LuMoO$_4$ (C2/c) by HSE06, on the structure from r2SCAN+U → electronic dielectric constant 4.78
alpha-Al$_2$O$_3$ by PBE0 → electronic dielectric constant 3.03, min. optical phonon freq. (Γ point) 306 cm⁻¹, frequency of the highest optical mode at the Γ point (LO–TO splitting included) 912 cm⁻¹; vs observed: electronic permittivity = 3.1 (single crystal, 300 K)
langasite-type Ba$_3$Ga$_3$NbSi$_2$O$_{14}$ by r2SCANh → electronic dielectric constant 3.27, min. optical phonon freq. (Γ point) 83 cm⁻¹, frequency of the highest optical mode at the Γ point (LO–TO splitting included) 1041 cm⁻¹
Mg$_5$SeS$_4$ (I4/mmm) by r²SCAN → electronic dielectric constant 5.06, min. optical phonon freq. (Γ point) 83 cm⁻¹, frequency of the highest optical mode at the Γ point (LO–TO splitting included) 406 cm⁻¹